m-hafnia, substitutional sulfur on the oxygen site neighboring substitutional scandium on the hafnium site, lowest-energy configuration for each charge state / DFT-HSE06 (remark: not checked against measurements) / relaxation volume for q = +1, E_F at the VBM: 5.6 Å³ / relaxation volume at charge +1, Fermi level at the bottom of the conduction band: 5.7 Å³ / linear strain dependence of the formation energy under in-plane biaxial tension on (001), defect charge +1, Fermi level pinned at the valence band edge: -195 meV/% / linear coefficient of E_f(ε) for uniaxial stress in the [100] direction, ε > 0 in tension, charge state +1, ε_F at the VBM: -36 meV/%